DFT results

r2SCAN+rVV10 predicts that the band of the Si-H stretch of SiH bonded to three Si (mixed with the As-H stretch of AsH2 bonded to Ge; 2 modes per cell) at the reacting site after the step AsH3(g) → AsH2* + H* (at two bonded surface atoms (bare Ge and bare Ge)) on otherwise H-saturated Si(110) surface (1.3 nm² per periodic cell) (remark: the product may have lower forms) has a harmonic wavenumber of the band's lowest mode of 2161 cm-1 and a harmonic wavenumber of the band's highest mode of 2170 cm-1.
r2SCAN+rVV10 gives the band of the C-C stretch of CH3 bonded to C (mixed with the rock of CH3 bonded to C; the lower in wavenumber of 2 such; 2 modes per cell) at the reacting site after the step O-H* + Si(OEt)4 → O-Si(OEt)3* + EtOH on amorphous InGaZnO$_{4}$ surface carrying 6.9 × 10¹⁴ OH/cm² (1.2 nm² per periodic cell) (remark: such values missed their lab check in r2SCAN+rVV10; one small patch, and a learned potential made the glass; the product may have lower forms) a harmonic wavenumber of the band's lowest mode of 928 cm-1 and a harmonic wavenumber of the band's highest mode of 957 cm-1.
r2SCAN+rVV10 predicts that the band of the antisymmetric C-H stretch of CH3 bonded to Al (4 modes per cell) at the reacting site after the step O-SiMe3* + AlMe3 → O-AlMe2* + SiMe4 (earlier: SiMe3(NMe2) binds at O-H and loses NMe2 as HNMe2) on hydroxylated α-Al2O3(0001), with 15.3 bridging OH per nm² (1.4 nm² cell) (remark: such values missed their lab check in r2SCAN+rVV10; the product may have lower forms) has a harmonic wavenumber of the band's lowest mode of 3036 cm-1, a harmonic wavenumber of the band's highest mode of 3066 cm-1, a harmonic wavenumber (as seen by a field normal to the surface) of 3065 cm-1 and a harmonic wavenumber (as seen by a field parallel to the surface) of 3048 cm-1.
r2SCAN+rVV10 gives the band of the antisymmetric C-H stretch of CH3 bonded to Ir (2 modes per cell) at the reacting site after the step GaMe3 → GaMe2* + Me* on bare Ir(111) surface (1.0 nm² per periodic cell) (remark: such values missed their lab check in r2SCAN+rVV10; the product may have lower forms) a harmonic wavenumber of the band's lowest mode of 3085 cm-1 and a harmonic wavenumber of the band's highest mode of 3096 cm-1.
r2SCAN+rVV10 predicts that the band of the Ge-O stretch of OH bonded to Ge (4 modes per cell) at the reacting site before the step O-H* + HfCl4 → O-HfCl3* + HCl on (OH + H)/Ge(100)-(2×1) with one pair on every dimer and all pairs oriented alike along the row (1.3 nm² per periodic cell) has a harmonic wavenumber of the band's lowest mode of 641 cm-1 and a harmonic wavenumber of the band's highest mode of 660 cm-1.
r2SCAN+rVV10 gives the band of the bend of CH bonded to two C and three Mo (mixed with the bend of CH bonded to two C and two Mo; bend of CH bonded to two C, Mo and Pt; the highest in wavenumber of 4 such; 4 modes per cell) at the reacting site after the step Pt(MeCp)Me3 → Pt(MeCp)Me2* + Me* on bare Mo(110) surface (1.1 nm² per periodic cell) (remark: such values missed their lab check in r2SCAN+rVV10; other bonds also changed, which the equation doesn't show; the product may have lower forms) a harmonic wavenumber of the band's lowest mode of 1126 cm-1 and a harmonic wavenumber of the band's highest mode of 1194 cm-1.
r2SCAN+rVV10 gives the band of the Si-O stretch of OH bonded to Si (3 modes per cell) at the reacting site before the step O-H* + SiMe3(NMe2) → O-SiMe3* + HNMe2 on 4H-SiC(0001) surface with each topmost Si atom terminated by one OH group (1.0 nm² per periodic cell) (remark: an idealized termination) a harmonic wavenumber of the band's lowest mode of 848 cm-1, a harmonic wavenumber of the band's highest mode of 881 cm-1, a harmonic wavenumber (as seen by a field normal to the surface) of 880 cm-1 and a harmonic wavenumber (as seen by a field parallel to the surface) of 872 cm-1.
r2SCAN+rVV10 predicts that the band of the Si-O stretch of OH bonded to Si (mixed with the bend of OH bonded to Si; motion of the slab's own bonds; 5 modes per cell) at the reacting site before the step O-H* + Hf(MeCp)2Me(OMe) → O-Hf(MeCp)Me(OMe)* + MeCpH on α-cristobalite SiO2(101) with 4.9 single silanols per nm² (1.6 nm² cell) (remark: such values missed their lab check in r2SCAN+rVV10) has a harmonic wavenumber of the band's lowest mode of 891 cm-1 and a harmonic wavenumber of the band's highest mode of 957 cm-1.
r2SCAN+rVV10 predicts that the band of the up-and-down vibration of H bonded to three Ru (2 modes per cell) at the reacting site after the step SiH2Cl* → SiH2* + Cl* (earlier: SiH2Cl2 dissociates at its bond to Cl) on bare Ru(0001) surface (1.0 nm² per periodic cell) (remark: such values missed their lab check in r2SCAN+rVV10; two H had left the Si atom beforehand, which the equation doesn't show; the product may have lower forms) has a harmonic wavenumber of the band's lowest mode of 1163 cm-1 and a harmonic wavenumber of the band's highest mode of 1177 cm-1.
r2SCAN+rVV10 gives the band of the bend of OH bonded to two Hf (the 3rd highest in wavenumber of 3 such; 4 modes per cell) on hydroxylated (001) surface of monoclinic HfO$_{2}$ with 7.6 bridging OH groups per nm² (1.1 nm² per periodic cell) (remark: such values missed their lab check in r2SCAN+rVV10; less sure, as it couples to atoms that were held) a harmonic wavenumber of the band's lowest mode of 623 cm-1 and a harmonic wavenumber of the band's highest mode of 644 cm-1.